Computed values

crystal  space group  method  V/N [Å³/atom]
triclinic TiGeSi2N4O2  P1  DFT (PBEsol)  13.6